Calculated properties

At the r²SCAN+SOC level, SnMnMg₂O₆ (space group R3) shows an orbital magnetic moment of manganese with spins along c of -0.016 Bohr magnetons and a m_orb(Mn) for M ∥ a of -0.016 Bohr magnetons. At the r²SCAN with HSE06 band edges level, W on Nb's site in LaNbO4 (space group I41/a) shows an unpaired electron number in the q = -1 state of 2. According to r²SCAN+rVV10, monolayer GaS on Ag(110) has a vacuum level shift on adding the 2D layer of -0.230 eV. According to MS2, In₃Ru (space group P4₂/mnm) has a calculated minimum direct band gap of 0.70 eV.